DFT results

## tetragonal MgZnO2 (I4_1/amd)
r²SCAN results
volume: 9.5 Å³/atom

## monoclinic Bi4Sc11MoS24 (Pm)
r²SCAN results
volume: 20.9 Å³/atom